Calculations on Zr4Fe2Pd2Bi3Sb (C2) with HSE06 hybrid DFT yield a mean distance from the Pd site to its 8 nearest neighbours of 2.766 Å.